Simulation summary

When SrPbZrHfO₆ in No. 82 is calculated with optB88-vdW (remark: doubtful: it includes the strain energy of another functional's geometry), the energy of mixing from Sr2ZrHfO6 and Pb2ZrHfO6 in the I4/m structure is -1.029 meV/atom.